r2SCAN+rVV10 predicts that a tellurium-on-gallium substitution (Te_Ga) in chalcopyrite copper gallium selenide (substitution level 1/8) has a calculated maximum gap around the Fermi energy of 0.299 eV and a calculated energy gap between occupied and unoccupied states of 0.000 eV. Measurements on undoped CuGaSe2 (chalcopyrite, I-42d) find a band gap of 1.65 eV.
HSE12 gives RaSr2F6 (space group I4/mmm, tetragonal) a calculated VBM–CBM gap of 8.56 eV.
HSE06 gives Li4Sn2S5O (space group Cm, monoclinic) a calculated VBM–CBM gap of 2.87 eV.
r2SCAN+SOC gives Rh6Al2B (space group Fm-3m, cubic) a calculated VBM–CBM gap of 0.00 eV.
WC gives Zn2AlNO2 (space group Cmc2_1, orthorhombic) (remark: doubtful: it includes the strain energy of another functional's geometry) a formation energy of -1.52 eV atom⁻¹.
vdW-DF2 predicts that the YSc2Cu (110) surface (space group Cmcm, orthorhombic) (4.2 Å slab) has a DOS near E_F (about ±0.2 eV) of 1.472 states/eV per atom.
OFR2 gives ScTi2Zn6 (space group P6/mmm, hexagonal) a calculated VBM–CBM gap of 0.00 eV.
DD-r2SCANH predicts that Cs2SnBr4I2 (space group I4/mmm, tetragonal) has a calculated energy gap between occupied and unoccupied states of 2.818 eV.
r2SCAN predicts that a neutral B vacancy (site 5 of 7) in B7P4AsSb2 (space group Cm) (28-atom cell) has an average outward movement of the atoms coordinating the defect site of -0.030 Å and a maximum displacement of a host atom from its unrelaxed position of 0.181 Å.
r2SCAN+D3(BJ)-ATM+SOC gives neutral titanium on the gallium site (Ti_Ga) (site 1 of 2) in TiGa6 (space group P6_3/mmc, hexagonal) (Ga-rich environment, 28 atoms per supercell) an E_f of 1.44 eV.
MACE-MPA-0 (machine-learned potential) gives the ScTiIr (010) surface (space group Pnma, orthorhombic) (8.6 Å slab) a specific surface energy of 1.67 J/m^2.
r2SCAN+D3(BJ) predicts that the Rb2TiF5 (100) surface (space group Immm, orthorhombic) (10.0 Å slab) has a net magnetization of 0.12 μ_B/atom.
optB88-vdW gives a neutral vacancy on the lanthanum sublattice (V_La) in LaTiGe3 (space group P6_3/mmc, hexagonal) (30-atom supercell, referenced to the pure elements) (remark: doubtful: it includes the strain energy of another functional's geometry) an E_f of 4.29 eV.
MACE-MPA-0 (machine-learned potential) predicts that Co2NiAl5 (space group R-3m) has a stiffness matrix element C44 of 40.86 GPa and a Poisson's ratio (Voigt–Reuss–Hill average) of 0.331.
PET-MAD-S 1.6+D3(BJ) (machine-learned potential) predicts that Cd3MgZn2Se5Te (space group Cm) has a bulk modulus B of 52 GPa.
HSE12s predicts that the RhAg8 (100) surface (space group I4/mmm, tetragonal) (8.5 Å slab) (remark: doubtful: it includes the strain energy of another functional's geometry) has a specific surface energy of 0.91 J/m^2.
DD-RSH-CAM gives CaPtO3 (space group P6322) a calculated VBM–CBM gap of 5.47 eV.
LDA predicts that the Fe3As (10-10) surface (space group P6_3/mmc, hexagonal) (4.3 Å slab) has a DOS near E_F (about ±0.2 eV) of 0.985 states/eV per atom, a spin polarization around the Fermi energy of -7.05 % and a largest single-site spin moment (m_max) of 2.401 μB.
HSE12 gives the Ta12Cr (10-11) surface (space group R-3m, rhombohedral) (13.8 Å slab) a calculated VBM–CBM gap of 0.00 eV.
r2SCAN+rVV10 gives the (100) surface of MnFe2Ni3 (space group C2/m) (14.9 Å film) a net magnetization of 1.98 μ_B/atom.
PBEsol gives an indium-on-zinc substitution (In_Zn) (14-fold site) in HfRh4NiZn2 (space group P4/mmm, tetragonal) (substitution level 1/8) a lattice parameter along the a axis of 4.301 Å, a lattice parameter c of 6.028 Å, a doped-site bond distance d_avg, averaged over the 14 nearest neighbours of 2.868 Å and a relative change in volume per atom of 1.301 %.
r2SCAN+D3(BJ)-ATM predicts that a copper-on-calcium substitution (Cu_Ca) (site 2 of 2) in two-layer pseudowollastonite (calcium metasilicate) (substitution level 1/6) has a total magnetic moment per cell of 1 μB and a largest single-site spin moment (m_max) of 0.722 μB.
HSEsol predicts that a tantalum-on-zirconium substitution (Ta_Zr) (14-fold site) in Zr6CoGa2 (space group P-62m, hexagonal) (dopant: Ta, 8.33%) has a DOS near E_F (about ±0.4 eV) of 0.750 states/eV per atom.
HSE06 gives the Ga3AlP3Sb (11-20) surface (space group R3m, rhombohedral) (9.9 Å slab) a specific surface energy of 0.65 J/m^2.
HSE06 gives the Pt2NiCu3 (001) surface (space group I4_1/amd, tetragonal) (16.5 Å slab) a calculated VBM–CBM gap of 0.00 eV.
HSE06 predicts that the Hf4GeC2Bi (11-20) surface (space group P-6m2, hexagonal) (8.3 Å slab) has a DOS near E_F (about ±0.2 eV) of 0.337 states/eV per atom.
rigid-ion Morse (force field) predicts that Zn4Si3GeO12 (space group R3) has a polycrystalline transverse sound velocity of 4.048 km s⁻¹ and a Debye temperature from elastic constants of 649.1 K.
HSE06 predicts that Hf3TiIn (space group Cmcm) (remark: doubtful: it includes the strain energy of another functional's geometry) has a formation energy of -0.07 eV atom⁻¹.
r2SCAN+rVV10 gives a sheet of CdBr2 (space group R-3m) (1 layer) a calculated minimum vertical band gap of 3.980 eV.
BEEF-vdW gives a germanium-on-phosphorus substitution (Ge_P) in Ga4PAs3 (space group P-4m2, tetragonal) (substitution level 1/4) (remark: doubtful: it includes the strain energy of another functional's geometry) a ΔE_sub of 1.32 eV.
OFR2 predicts that neutral interstitial oxygen (O_i) in Cu9Al2Ge (space group P4/mmm, tetragonal) (calculated in a cell of 48 atoms) has a DOS near E_F (about ±0.4 eV) of 0.292 states/eV per atom.
r2SCAN gives a neutral vacancy on the indium sublattice (V_In) (site 2 of 3) in Ca2AgIn8 (space group P4/mmm, tetragonal) (33-atom supercell, referenced to the pure elements) an E_f of 0.87 eV.